Simulation summary

Formula	System	Functional	Remark	Result
Si–Ge bond oxidation by peracetic acid (PAA) in water for the Si(OSiH3)2(GeH3)-GeH3 cluster model of SiGe beneath its native oxide	microsolvated by 3 additional H2O, c(etchant) = 1 mol/L, oxidation in multiple steps	ωB97M-V/SMD//B3LYP-D4	this method missed its lab check; ωB97M-V's barriers for Ge and SiGe are far above those from measured etch rates	Gibbs energy barrier at 25 °C (largest rise from the reactants or any minimum reached first) 79.4 kJ/mol; log10 of the Eyring rate per bond in s⁻¹ (25 °C, 1 mol/L of etchant) -1.1; log10 of the second-order Eyring rate constant per bond in L mol⁻¹ s⁻¹ (25 °C, dilute limit) -1.1
cleavage of the Si–N bond of the silicon nitride cluster model Si(NH2)2F-NH2 by HF in aqueous solution	plus 3 explicit H2O, etchant conc. 1 M, proceeding associatively on a path other than the lowest found	DLPNO-CCSD(T)/CBS//B3LYP-D4 plus ωB97M-V/SMD solvation	this method missed its lab check; ωB97M-V's Si-N barriers are far below those from measured etch rates	Gibbs energy barrier at 25 °C (largest rise from the reactants or any minimum reached first) 45.7 kJ/mol
the aqueous cleavage of the Ge-Si bond of GeH(OH)2-SiH3 (a cluster model of SiGe) by F⁻	3 further explicit waters, etchant at 1 mol/L, an alternative to the lowest path found, direct path with no adduct	DLPNO-CCSD(T)/CBS//B3LYP-D4 plus ωB97M-V/SMD solvation	this method missed its lab check; ωB97M-V's barriers for Ge and SiGe are far above those from measured etch rates	Gibbs energy barrier at 25 °C (largest rise from the reactants or any minimum reached first) 142.6 kJ/mol
the aqueous cleavage of the Si-O bond of Si(OH)F2-OSiH3 (a cluster model of SiO2) by HF2⁻	no further explicit waters, etchant at 1 mol/L, associative path	PBE0-D3(BJ)/SMD//B3LYP-D4	this method missed its lab check; with so few waters the separated reactants lie too high, so the etchant seems too reactive	Gibbs energy barrier at 25 °C (largest rise from the reactants or any minimum reached first) 44.7 kJ/mol; log10 of the Eyring rate per bond in s⁻¹ (25 °C, 1 mol/L of etchant) 5.0
aqueous-phase scission of the indium–nitrogen bond in In(OH)2(H2O)-NHIn(OH)2(H2O) (a molecular model for InN) by H3PO4	pathway other than the lowest located, new ligand first coordinates at the metal center, 3 additional waters treated explicitly, 1 molar etchant	ωB97M-V/C-PCM//B3LYP-D4	this method missed its lab check; the metal has fewer neighbors than in many solids, so may react far more easily than its film; the metal may hold too few waters; ωB97M-V's barriers on metals are below measured ones; forms with a further bridge, which can be much lower, were left out	Gibbs energy barrier at 25 °C (largest rise from the reactants or any minimum reached first) 88.3 kJ/mol
HF2⁻ attack on a Si(OH)3-OSiH3 cluster representing SiO2 with Si–O bond rupture in aqueous medium	1 further explicit water, etchant at 1 mol/L, associative path	DLPNO-CCSD(T)/CBS//B3LYP-D4 plus ωB97M-V/SMD solvation	this method missed its lab check; with so few waters the separated reactants lie too high, so the etchant seems too reactive	Gibbs energy barrier at 25 °C (largest rise from the reactants or any minimum reached first) 41.0 kJ/mol; log10 of the Eyring rate per bond in s⁻¹ (25 °C, 1 mol/L of etchant) 5.6
aqueous cleavage of the Si-O bond of Si(OSi(OH)3)F2-OSi(OH)3 (a cluster model of SiO2) by F⁻	plus 3 explicit H2O, etchant conc. 1 M, proceeding associatively on a path other than the lowest found	r²SCAN-D4/SMD//B3LYP-D4	this method missed its lab check	Gibbs energy barrier at 25 °C (largest rise from the reactants or any minimum reached first) 53.6 kJ/mol
hydrolysis of the Al–O bond in the Al2O3 cluster model Al(OH)F(H2O)-OAl(OH)2(H2O) by H2O in aqueous solution	hydrolysis in pure water, 3 additional explicit water molecules	ωB97M-V/SMD//B3LYP-D4	this method missed its lab check; the metal has fewer neighbors than in many solids, so may react far more easily than its film; the metal may hold too few waters; ωB97M-V's barriers on metals are below measured ones; forms with a further bridge, which can be much lower, were left out	Gibbs energy barrier at 25 °C (largest rise from the reactants or any minimum reached first) 38.3 kJ/mol; log10 of the Eyring rate per bond in s⁻¹ (25 °C, in pure water) 6.1
the aqueous cleavage of the Si-Cl bond of Si(OSiH3)3-Cl (a cluster model of SiO2 with leftover Cl) by water (helped by HF)	3 further explicit waters, etchant at 1 mol/L, an alternative to the lowest path found, direct path with no adduct	ωB97M-V/SMD//B3LYP-D4	this method missed its lab check	Gibbs energy barrier at 25 °C (largest rise from the reactants or any minimum reached first) 59.7 kJ/mol
the aqueous cleavage of the Si-O bond of Si(OSiH3)2(NH2)-OSiH3 (a cluster model of silicon oxynitride) by HF with H3O⁺	3 further explicit waters, etchant at 1 mol/L, its parts already together, associative path	ωB97M-V/C-PCM//B3LYP-D4	this method missed its lab check; probably overstates the barrier, as another protonated group would leave first	Gibbs energy barrier at 25 °C (largest rise from the reactants or any minimum reached first) 35.0 kJ/mol; log10 of the Eyring rate per bond in s⁻¹ (25 °C, 1 mol/L of preassociated etchant) 6.7
aqueous cleavage of the Ge-N bond of Ge(OH)3-NHGeH3 (a cluster model of germanium oxynitride) by OH⁻	3 additional explicit H₂O, etchant at 1 mol L⁻¹, associative reaction path	LC-ωPBE-D3(BJ)/SMD//B3LYP-D4	this method missed its lab check	Gibbs energy barrier at 25 °C (largest rise from the reactants or any minimum reached first) 38.6 kJ/mol; log10 of the Eyring rate per bond in s⁻¹ (25 °C, 1 mol/L of etchant) 6.0
aqueous cleavage of the Ga-N bond of Ga(OH)2(H2O)-NHGa(OH)2(H2O) (a cluster model of GaN) by H2O2 (keeping its O-O bond)	pathway with the entering group first bound to the metal, at 1 M etchant with 3 more explicit waters	ωB97M-V/SMD//B3LYP-D4	this method missed its lab check; the metal has fewer neighbors than in many solids, so may react far more easily than its film; the metal may hold too few waters; ωB97M-V's barriers on metals are below measured ones; forms with a further bridge, which can be much lower, were left out	Gibbs energy barrier at 25 °C (largest rise from the reactants or any minimum reached first) 68.5 kJ/mol; log10 of the Eyring rate per bond in s⁻¹ (25 °C, 1 mol/L of etchant) 0.8
the aqueous cleavage of the Si-N bond of Si(NH2)3-N(CH3)SiH3 (a cluster model of SiCN) by HF with H3O⁺	3 further explicit waters, etchant at 1 mol/L, its parts already together, associative path	ωB97M-V/SMD//B3LYP-D4	this method missed its lab check; probably overstates the barrier, as another protonated group would leave first; a lower path may exist; ωB97M-V's Si-N barriers are far below those from measured etch rates	Gibbs energy barrier at 25 °C (largest rise from the reactants or any minimum reached first) 41.9 kJ/mol; log10 of the Eyring rate per bond in s⁻¹ (25 °C, 1 mol/L of preassociated etchant) 5.5
aqueous cleavage of the Si-Cl bond of Si(SiH3)3-Cl (a cluster model of silicon after a halogen's etch) by water (helped by NH4⁺)	3 extra explicit H2O, [etchant] = 1 M, direct route, no adduct	ωB97M-V/SMD//B3LYP-D4	this method missed its lab check	Gibbs energy barrier at 25 °C (largest rise from the reactants or any minimum reached first) 46.1 kJ/mol; log10 of the Eyring rate per bond in s⁻¹ (25 °C, 1 mol/L of etchant) 4.7; log10 of the second-order Eyring rate constant per bond in L mol⁻¹ s⁻¹ (25 °C, dilute limit) 4.7
the aqueous cleavage of the Si-Si bond of Si(SiH3)3-SiH3 (a cluster model of silicon) by water	3 further explicit waters, in pure water, direct path with no adduct	ωB97M-V/SMD//B3LYP-D4	this method missed its lab check	Gibbs energy barrier at 25 °C (largest rise from the reactants or any minimum reached first) 155.4 kJ/mol; log10 of the Eyring rate per bond in s⁻¹ (25 °C, in pure water) -14.4
silicon nitride wet-etch step in which two HF molecules cleave the Si-N bond of the model cluster Si(OH)3-NHSiH3 in water	explicit solvation by 3 extra waters, 1 molar etchant in preassociated form, associative channel	ωB97M-V/C-PCM//B3LYP-D4	this method missed its lab check; ωB97M-V's Si-N barriers are far below those from measured etch rates	Gibbs energy barrier at 25 °C (largest rise from the reactants or any minimum reached first) 34.5 kJ/mol; log10 of the Eyring rate per bond in s⁻¹ (25 °C, 1 mol/L of preassociated etchant) 6.8
HF2⁻ attack on a Si(OSiH3)3-OH cluster representing SiO2 with Si–O bond rupture in aqueous medium	3 additional explicit H₂O, etchant at 1 mol L⁻¹, associative reaction path	PBE0-D3(BJ)/SMD//B3LYP-D4	this method missed its lab check	Gibbs energy barrier at 25 °C (largest rise from the reactants or any minimum reached first) 56.4 kJ/mol; log10 of the Eyring rate per bond in s⁻¹ (25 °C, 1 mol/L of etchant) 2.9
H3O⁺-mediated Ga–O bond hydrolysis in Ga(OH)2(H2O)–OGa(OH)2(H2O) (Ga2O3 cluster model) in aqueous solution	3 additional explicit water molecules, 1 M etchant, hydrolysis	ωB97M-V/SMD//B3LYP-D4	this method missed its lab check; the metal has fewer neighbors than in many solids, so may react far more easily than its film; the metal may hold too few waters; ωB97M-V's barriers on metals are below measured ones; forms with a further bridge, which can be much lower, were left out	Gibbs energy barrier at 25 °C (largest rise from the reactants or any minimum reached first) 36.7 kJ/mol; log10 of the Eyring rate per bond in s⁻¹ (25 °C, 1 mol/L of etchant) 6.4
F⁻-mediated splitting of GeH2(SiH3)-OH (SiGe model cluster) at its Ge–O bond under aqueous conditions	3 additional explicit H₂O, etchant at 1 mol L⁻¹, associative reaction path	DLPNO-CCSD(T)/CBS//B3LYP-D4 plus ωB97M-V/SMD solvation	this method missed its lab check; rough, as its top isn't a saddle	Gibbs energy barrier at 25 °C (largest rise from the reactants or any minimum reached first) 90.5 kJ/mol; log10 of the Eyring rate per bond in s⁻¹ (25 °C, 1 mol/L of etchant) -3.1
F⁻-mediated splitting of Ga(OH)2(H2O)-NHGa(OH)2(H2O) (GaN model cluster) at its Ga–N bond under aqueous conditions	pathway with the entering group first bound to the metal, at 1 M etchant with 3 more explicit waters	PBE0-D3(BJ)/SMD//B3LYP-D4	this method missed its lab check; the metal has fewer neighbors than in many solids, so may react far more easily than its film; the metal may hold too few waters; ωB97M-V's barriers on metals are below measured ones; forms with a further bridge, which can be much lower, were left out	Gibbs energy barrier at 25 °C (largest rise from the reactants or any minimum reached first) 54.1 kJ/mol; log10 of the Eyring rate per bond in s⁻¹ (25 °C, 1 mol/L of etchant) 3.3
Al-O bond scission in Al(OH)2(H2O)-OSi(OH)3 (Al silicate cluster model) by H2O2 in water without O-O bond cleavage	pathway with the entering group first bound to the metal, at 1 M etchant with 3 more explicit waters	PBE0-D3(BJ)/SMD//B3LYP-D4	this method missed its lab check; the metal has fewer neighbors than in many solids, so may react far more easily than its film; the metal may hold too few waters; ωB97M-V's barriers on metals are below measured ones; forms with a further bridge, which can be much lower, were left out	Gibbs energy barrier at 25 °C (largest rise from the reactants or any minimum reached first) 65.8 kJ/mol; log10 of the Eyring rate per bond in s⁻¹ (25 °C, 1 mol/L of etchant) 1.3
aqueous cleavage of the Ge-F bond of [GeF5-F]²⁻ by water (helped by HF)	3 further explicit waters, etchant at 1 mol/L, an alternative to the lowest path found, dissociative path	PBE0-D3(BJ)/SMD//B3LYP-D4	this method missed its lab check; continuum solvation is poor at so high a charge	Gibbs energy barrier at 25 °C (largest rise from the reactants or any minimum reached first) 79.7 kJ/mol
aqueous-phase scission of the boron–nitrogen bond in B(OH)2-NHSiH3 (a molecular model for SiBN) by H3PO4	3 additional explicit H₂O, etchant at 1 mol L⁻¹, associative reaction path	ωB97M-V/C-PCM//B3LYP-D4	this method missed its lab check	Gibbs energy barrier at 25 °C (largest rise from the reactants or any minimum reached first) 53.8 kJ/mol; log10 of the Eyring rate per bond in s⁻¹ (25 °C, 1 mol/L of etchant) 3.4
the aqueous cleavage of the Si-N bond of Si(NH2)3-NHSiH3 (a cluster model of silicon nitride) by H2PO4⁻	3 further explicit waters, etchant at 1 mol/L, associative path	LC-ωPBE-D3(BJ)/SMD//B3LYP-D4	this method missed its lab check; probably overstates the barrier, as another protonated group would leave first; ωB97M-V's Si-N barriers are far below those from measured etch rates	Gibbs energy barrier at 25 °C (largest rise from the reactants or any minimum reached first, even off the path) 51.8 kJ/mol; log10 of the Eyring rate per bond in s⁻¹ (25 °C, 1 mol/L of etchant) 3.7
aqueous-phase scission of the gallium–phosphorus bond in Ga(OH)2(H2O)-PH2 (a molecular model for GaP) by HF	pathway with the entering group first bound to the metal, at 1 M etchant with 3 more explicit waters	r²SCAN-D4/SMD//B3LYP-D4	this method missed its lab check; the metal has fewer neighbors than in many solids, so may react far more easily than its film; the metal may hold too few waters; ωB97M-V's barriers on metals are below measured ones	Gibbs energy barrier at 25 °C (largest rise from the reactants or any minimum reached first) 59.3 kJ/mol; log10 of the Eyring rate per bond in s⁻¹ (25 °C, 1 mol/L of etchant) 2.4
OH⁻ attack on a GaCl2(H2O)-AsH2 cluster representing GaAs with Ga–As bond rupture in aqueous medium	3 additional explicit water molecules, 1 M etchant, hydrolysis	PBE0-D3(BJ)/SMD//B3LYP-D4	this method missed its lab check; the metal has fewer neighbors than in many solids, so may react far more easily than its film; the metal may hold too few waters; ωB97M-V's barriers on metals are below measured ones	Gibbs energy barrier at 25 °C (largest rise from the reactants or any minimum reached first) 110.4 kJ/mol; log10 of the Eyring rate per bond in s⁻¹ (25 °C, 1 mol/L of etchant) -6.6
aqueous cleavage of the Si-O bond of SiF2-O in the ring SiF2O(SiH2O)2 (a cluster model of strained SiO2) by acid hydrolysis with H3O⁺	3 additional explicit H₂O, etchant at 1 mol L⁻¹, associative reaction path	PBE0-D3(BJ)/SMD//B3LYP-D4	this method missed its lab check; probably too high, as the hydronium must stay beside the bond	Gibbs energy barrier at 25 °C (largest rise from the reactants or any minimum reached first) 76.4 kJ/mol; log10 of the Eyring rate per bond in s⁻¹ (25 °C, 1 mol/L of etchant) -0.6
aqueous cleavage of the Si-H bond of Si(OSiH3)3-H (a cluster model of silicon's native oxide) by F⁻ with NH4⁺	explicit solvation by 3 extra waters, 1 molar etchant in preassociated form, associative channel	PBE0-D3(BJ)/SMD//B3LYP-D4	this method missed its lab check; B3LYP-D4 and ωB97M-V disagree, so the saddle may be misplaced	Gibbs energy barrier at 25 °C (largest rise from the reactants or any minimum reached first) 72.3 kJ/mol; log10 of the Eyring rate per bond in s⁻¹ (25 °C, 1 mol/L of preassociated etchant) 0.1
aqueous cleavage of the Si-O bond of Si(CH3)(OCH3)(CH2OC(O)(C(CH3)(=CH2)))-OCH3 by acid hydrolysis with H3O⁺	3 additional explicit H₂O, etchant at 1 mol L⁻¹, associative reaction path	r²SCAN-D4/SMD//B3LYP-D4	this method missed its lab check; probably too high, as the hydronium must stay beside the bond	Gibbs energy barrier at 25 °C (largest rise from the reactants or any minimum reached first) 63.2 kJ/mol; log10 of the Eyring rate per bond in s⁻¹ (25 °C, 1 mol/L of etchant) 1.7
the aqueous cleavage of the Si-N bond of Si(NH2)2(OH)-NH2 (a cluster model of silicon nitride) by water (helped by H3PO4)	3 further explicit waters, etchant at 1 mol/L, an alternative to the lowest path found, associative path	LC-ωPBE-D3(BJ)/SMD//B3LYP-D4	this method missed its lab check; ωB97M-V's Si-N barriers are far below those from measured etch rates	Gibbs energy barrier at 25 °C (largest rise from the reactants or any minimum reached first) 39.6 kJ/mol
HF2⁻ attack on a SiF3-GeH3 cluster representing SiGe with Si–Ge bond rupture in aqueous medium	3 additional explicit H₂O, etchant at 1 mol L⁻¹, associative reaction path	ωB97M-V/SMD//B3LYP-D4	this method missed its lab check; ωB97M-V's barriers for Ge and SiGe are far above those from measured etch rates	Gibbs energy barrier at 25 °C (largest rise from the reactants or any minimum reached first) 37.2 kJ/mol; log10 of the Eyring rate per bond in s⁻¹ (25 °C, 1 mol/L of etchant) 6.3; log10 of the second-order Eyring rate constant per bond in L mol⁻¹ s⁻¹ (25 °C, dilute limit) 8.6
hydrolysis of the Ti–O bond in the TiO2 cluster model Ti(OH)3-OTi(OH)3 by H2O in aqueous solution	hydrolysis in pure water, 3 additional explicit water molecules	r²SCAN-D4/SMD//B3LYP-D4	this method missed its lab check; the metal has fewer neighbors than in many solids, so may react far more easily than its film; the metal may hold too few waters; ωB97M-V's barriers on metals are below measured ones; forms with a further bridge, which can be much lower, were left out	Gibbs energy barrier at 25 °C (largest rise from the reactants or any minimum reached first) 45.5 kJ/mol; log10 of the Eyring rate per bond in s⁻¹ (25 °C, in pure water) 4.8